First-principles data

## Al(CH$_3$) adsorption on RhAl(110) terminated by both Al and Rh, bearing 6.9 preadsorbed Al(CH$_3$) per nm², in-plane cell area 1.01 nm²
rev-vdW-DF2 results
shortest bond from adsorbate Al to surface Rh: 2.44 Å
shortest bond from adsorbate Al to surface Al: 2.83 Å
Al-C bond length within the adsorbate: 1.98 Å
C-H bond length within the adsorbate: 1.10 Å